| Compound | Symmetry | System | Method | Remark | Result |
|---|---|---|---|---|---|
| TiSi | Pnma | Cu on Ti's site | PBEsol on r2SCAN geometries | not checked against measurements | Cu impurity formation energy, referenced to bulk Cu and bulk Ti 2.97 eV |
| OsAl | Pm-3m | Sc on Al's site, rich limits set by the pure elements or spontaneous vacancies, ignoring other compounds | RPBE on r2SCAN geometries | not checked against measurements | heat of solution of bulk scandium at the Os-rich limit -0.51 eV; heat of solution of bulk scandium at the Al-rich limit 0.22 eV |